Calculated properties

amorphous phase of InGaZnO4 (270 K/ps quench), O atom (bonded to 1 In, 1 Ga and 2 Zn at 1.88 to 2.39 Å), defect-free, quenched sample 5 by r2SCAN with semicore states (remark: such values missed their lab check; a learned potential made the glass) => electric quadrupole coupling constant C_Q of the O-17 nucleus -1.12 MHz